First-principles data

Calculations on RbLa(SO4)2 (space group P2/c) with DFT (r2SCAN) yield a volume of 16.0 Å³/atom.

Calculations on CaCo2GeC (space group Cmcm) with DFT (r2SCAN) yield a field gradient Vzz (Ca) of -1.32 ×10²¹ V/m², a field gradient's asymmetry (Ca) of 0.28, a quadrupole coupling size (Ca) of 1.30 MHz, a highest NQR line (Ca) of 0.277 MHz, a field gradient Vzz (Co) of 5.80 ×10²¹ V/m² and a field gradient's asymmetry (Co) of 0.42.